Simulation summary

1. the gas-phase dissociative electron attachment e⁻ + SiMe2(OiPr) → SiMe(OiPr)⁻ + CH3: ωB97M-V//ωB97X-D3(BJ) (remark: not checked against measurements) thermochemical threshold energy at 0 K 2.07 eV
2. process e⁻ + HfCl3(NH2) → HfCl3⁻ + NH2 (DEA, gas phase): r2SCAN-D4//ωB97X-D3(BJ) (remark: not checked against measurements) thermochemical threshold energy at 0 K 3.39 eV
3. gas-phase dissociative ionization e⁻ + Ta(iPr)Cl4 → Ta(iPr)Cl3⁺ (rearranged) + Cl + 2 e⁻: ωB97M-V//ωB97X-D3(BJ) (remark: not checked against measurements) thermochemical threshold energy at 0 K 10.40 eV
4. gas-phase dissociative ionization e⁻ + GeMe3Cl → GeMe2Cl⁺ + CH3 + 2 e⁻: PBE0-D3(BJ)//ωB97X-D3(BJ) (remark: not checked against measurements) thermochemical threshold energy at 0 K 10.23 eV
5. gas-phase dissociative ionization e⁻ + i-C3F7OCH3 → CF3CF(O)CF3 + CH3⁺ + 2 e⁻, parent molecule: heptafluoroisopropyl methyl ether: PBE0-D3(BJ)//ωB97X-D3(BJ) thermochemical threshold energy at 0 K 13.50 eV
6. gas-phase dissociative ionization e⁻ + 4-MeC6H4NH2 → C6H6N (SMILES Nc1cc[c]cc1) + CH3⁺ + 2 e⁻, parent molecule: 4-methylaniline: CCSD(T)//ωB97X-D3(BJ) thermochemical threshold energy at 0 K 14.22 eV
7. gas-phase ion-pair formation e⁻ + Nb(NtBu)(NEt2)2 → Nb(NEt2)2⁺ (rearranged) + NtBu⁻ + e⁻: B2GP-PLYP-D3(BJ)//ωB97X-D3(BJ) (remark: not checked against measurements) thermochemical threshold energy at 0 K 10.85 eV
8. gas-phase dissociative ionization e⁻ + HfMeCl2 → HfCl2 + CH3⁺ + 2 e⁻: B2GP-PLYP-D3(BJ)//ωB97X-D3(BJ) (remark: not checked against measurements; spin-contaminated) thermochemical threshold energy at 0 K 12.89 eV
9. the gas-phase dissociative ionization e⁻ + C5F12 → CF3CF2CFCF2CF3 + F⁺ + 2 e⁻, parent molecule: perfluoropentane: B2GP-PLYP-D3(BJ)//ωB97X-D3(BJ) (remark: this method's mean absolute error is over its lab check's limit) thermochemical threshold energy at 0 K 22.08 eV
10. process e⁻ + CF3OO → CF3⁻ + O2 (DEA, gas phase), parent molecule: trifluoromethylperoxyl radical: B2GP-PLYP-D3(BJ)//ωB97X-D3(BJ) (remark: not checked against measurements) thermochemical threshold energy at 0 K -0.22 eV
11. gas-phase dissociative ionization e⁻ + V(NEtMe) → V⁺ + NEtMe + 2 e⁻: B2GP-PLYP-D3(BJ)//ωB97X-D3(BJ) (remark: not checked against measurements) thermochemical threshold energy at 0 K 9.45 eV
12. CHFBr⁺ formation from gas-phase CH2FBr (e⁻ + CH2FBr → CHFBr⁺ + H + 2e⁻): B2GP-PLYP-D3(BJ)//ωB97X-D3(BJ) (remark: this method's mean absolute error is over its lab check's limit) thermochemical threshold energy at 0 K 12.43 eV
13. gas-phase ion-pair formation e⁻ + WCp → W⁺ + Cp⁻ + e⁻: ωB97M-V//ωB97X-D3(BJ) (remark: not checked against measurements; a ground state's spin is unsure; a structure keeps a stray imaginary mode) thermochemical threshold energy at 0 K 9.17 eV
14. the gas-phase dissociative ionization e⁻ + cyclohexene → C6H9 (SMILES [CH]1C=CCCC1) + H⁺ + 2 e⁻: PBE0-D3(BJ)//ωB97X-D3(BJ) thermochemical threshold energy at 0 K 16.98 eV
15. ionizing collision of an electron with a free NbOBr molecule producing NbO + Br⁺ + 2e: ωB97M-V//ωB97X-D3(BJ) (remark: not checked against measurements) thermochemical threshold energy at 0 K 15.58 eV
16. the gas-phase dissociative ionization e⁻ + GeMe2F2 → GeMeF2⁺ + CH3 + 2 e⁻: r2SCAN-D4//ωB97X-D3(BJ) (remark: not checked against measurements) thermochemical threshold energy at 0 K 11.57 eV
17. gas-phase DEA process e⁻ + In(NCO) → In + NCO⁻: B2GP-PLYP-D3(BJ)//ωB97X-D3(BJ) (remark: not checked against measurements) thermochemical threshold energy at 0 K 0.73 eV
18. process e⁻ + B(SH)2 → B(SH)⁻ + SH (DEA, gas phase): CCSD(T)//ωB97X-D3(BJ) (remark: not checked against measurements) thermochemical threshold energy at 0 K 2.89 eV
19. gas-phase dissociative electron attachment e⁻ + nPrSH → CH3CH2CH2S⁻ + H, parent molecule: 1-propanethiol: CCSD(T)//ωB97X-D3(BJ) (remark: not checked against measurements) thermochemical threshold energy at 0 K 1.73 eV
20. gas-phase dissociative electron attachment e⁻ + ZrF3(NMe2) → ZrF2(NMe2)⁻ + F: r2SCAN-D4//ωB97X-D3(BJ) (remark: not checked against measurements) thermochemical threshold energy at 0 K 6.17 eV
21. reaction SeO(OH)(g) + e⁻ → SeO(g) + OH⁺(g) + 2e⁻: PBE0-D3(BJ)//ωB97X-D3(BJ) (remark: not checked against measurements) thermochemical threshold energy at 0 K 15.50 eV
22. the gas-phase dissociative electron attachment e⁻ + GeMe2(tBu) → GeMe2⁻ + tBu: ωB97M-V//ωB97X-D3(BJ) (remark: not checked against measurements) thermochemical threshold energy at 0 K 1.18 eV
23. Nb(OH)3⁺ formation from gas-phase NbO(OH)3 (e⁻ + NbO(OH)3 → Nb(OH)3⁺ + O + 2e⁻): PBE0-D3(BJ)//ωB97X-D3(BJ) (remark: not checked against measurements) thermochemical threshold energy at 0 K 13.98 eV
24. gas-phase dissociative electron attachment e⁻ + 1-C6H12 → CH3CH2CH2CHCHCH2 + H⁻, parent molecule: 1-hexene: B2GP-PLYP-D3(BJ)//ωB97X-D3(BJ) (remark: not checked against measurements) thermochemical threshold energy at 0 K 3.01 eV